Simulation summary

According to LDA, Zn/Ge co-substituted wurtzite GaN with cation-site fractions of 25% Zn and 25% Ge (stress-free, one quasi-random Ga24Zn12Ge12N48 cell) (remark: not checked against measurements) has an a lattice parameter of 3.156 Å and a cell parameter c of 5.150 Å.
At the LDA level, defective SrZrO3 in the perovskite structure with 1 O vacancy and 2 Sr-site Na per 8 f.u. (lowest arrangement found, stress-free, space group Pm, pseudocubic axes a ≤ b ≤ c) (remark: not checked against measurements) shows a unit cell parameter a of 4.020 Å, a unit cell parameter b of 4.041 Å, a unit-cell edge length c of 4.068 Å, a volume per formula unit of 66.09 Å³, a mean metal–anion–metal bridging angle between octahedra of 153.8 degrees and a largest departure of a unit-cell angle from 90° of 0.6 degrees.
At the r²SCAN+rVV10 level, Zn-Hf co-doped h-BN-like GaN (16.7% Zn, 16.7% Hf of cation sites), constrained to be planar (clamped to the wurtzite phase's (0001) plane at 0% biaxial strain, one quasi-random Ga32Zn8Hf8N48 cell) (remark: not checked against measurements) shows an a lattice parameter of 3.259 Å and a cell parameter c of 4.993 Å.
At the PBEsol level, GaSb (#216) (under a constant hydrostatic pressure of 8 GPa) shows a unit-cell parameter a of 5.879 Å. Experimentally, GaSb (sphalerite, F-43m) at ambient pressure has a = 6.095 Å (298 K).
At the r²SCAN level, NaCl-type GaN with 16.7% Be and 16.7% Ti substitution on the cation sublattice (stress-free, one quasi-random Ga32Be8Ti8N48 cell) (remark: not checked against measurements) shows an a lattice parameter of 4.229 Å.
At the r²SCAN level, Sc-substituted wurtzite ZnO (cation-site fraction 12.5%) with compensating cation vacancies (cation-site fraction 6.25%) (stress-free, one quasi-random Zn39Sc6O48 cell) shows an a lattice parameter of 3.286 Å and a cell parameter c of 5.118 Å.
According to LDA, perovskite SrHfO3 with 1 Bi_Sr and 1 Li_Sr substitutions in 8 formula units (lowest arrangement found, stress-free, space group Pm, pseudocubic axes a ≤ b ≤ c) (remark: not checked against measurements) has a unit cell parameter a of 4.012 Å, a unit cell parameter b of 4.020 Å, a unit-cell edge length c of 4.042 Å, a volume per formula unit of 65.19 Å³, a mean metal–anion–metal bridging angle between octahedra of 153.5 degrees and a largest departure of a unit-cell angle from 90° of 0.8 degrees.
At the r²SCAN+rVV10 level, rocksalt CaO with 2 Ca replaced by Zn in a supercell of 16 formula units (one quasi-random cell, stress-free, space group Fmm2, pseudocubic axes a ≤ b ≤ c) (remark: not checked against measurements) shows a unit cell parameter a of 4.715 Å, a unit cell parameter b of 4.716 Å, a unit-cell edge length c of 4.716 Å, a volume per formula unit of 26.21 Å³ and a largest departure of a unit-cell angle from 90° of 0.1 degrees.
According to r²SCAN, AsB (#216) (under a constant hydrostatic pressure of 8 GPa) has a unit-cell parameter a of 4.704 Å. As measured, AsB (cubic, F-43m) at ambient pressure has a = 4.777 Å (298 K).
At the r²SCAN level, zb-ZnO:Li,Al with Li on 16.7% and Al on 16.7% of cation sites (stress-free, one quasi-random Zn32Li8Al8O48 cell) (remark: not checked against measurements) shows an a lattice parameter of 4.480 Å.
At the r²SCAN level, layered hexagonal (held flat) AlN with Mg on 12.5% of the cation sites and Zr on 12.5% of the cation sites, with the dopants filling adjacent basal planes in turn (stress-free, Al36Mg6Zr6N48 cell) (remark: not checked against measurements) shows an a lattice parameter of 3.420 Å and a cell parameter c of 4.216 Å.
At the PBEsol level, anatase TiO2 with 1 Er for Ti and 1 Ta for Ti in 16 formula units (lowest arrangement found, stress-free, space group P1, the ideal anatase cell's axes a ≤ b) (remark: not checked against measurements) shows a unit cell parameter a of 3.799 Å, a unit cell parameter b of 3.800 Å, a unit-cell edge length c of 9.730 Å, a volume per formula unit of 35.12 Å³ and a largest departure of a unit-cell angle from 90° of 0.2 degrees.
At the r²SCAN+rVV10 level, Na/Sc co-substituted wurtzite ZnO with cation-site fractions of 8.33% Na and 8.33% Sc (stress-free, one quasi-random Zn40Na4Sc4O48 cell) (remark: not checked against measurements) shows an a lattice parameter of 3.285 Å and a cell parameter c of 5.177 Å.
According to PBEsol, polar orthorhombic (Pca21) HfO2 with Al on 12.5% of the cation sites and W on 6.25% of the cation sites (stress-free, one quasi-random Hf26Al4W2O64 cell) (remark: not checked against measurements) has an a lattice parameter of 5.248 Å, a b-axis lattice parameter of 4.968 Å and a cell parameter c of 5.012 Å.
At the PBEsol level, Al/H co-substituted polar orthorhombic ZrO2, Al at 6.25% of the cation sublattice and H at 3.12% of the anion sublattice (stress-free, one quasi-random Zr30Al2O62H2 cell) (remark: not checked against measurements) shows an a lattice parameter of 5.253 Å, a b-axis lattice parameter of 5.024 Å and a cell parameter c of 5.033 Å.
According to r²SCAN+rVV10, Mg-Ge co-doped h-BN-like AlN (16.7% Mg, 16.7% Ge of cation sites), constrained to be planar (stress-free, one quasi-random Al32Mg8Ge8N48 cell) (remark: not checked against measurements) has an a lattice parameter of 3.330 Å and a cell parameter c of 4.223 Å.